Computed values

Within MACE-MPA-0 (machine-learned potential), Ni6Al5Si (space group Cmmm, no. 65) is found to have a formation energy of -0.62 eV atom⁻¹.